Simulation summary

* Ta2ScBa3O9 [P-3m1], N_O (next to 2 Ta), 1 of 18 replaced: DFT (PBEsol) density of states within about 0.4 eV of the Fermi energy 0.148 states/eV per atom
* In3AuBa [I4mm], neutral Au_In (5-fold site), 25 atoms per supercell: r2SCAN meta-GGA density of states within about 0.4 eV of the Fermi energy 0.432 states/eV per atom